[LDA] HFeS2 (P-1), at 6 GPa: density of states within about 0.4 eV of the Fermi energy = 0.417 states/eV per atom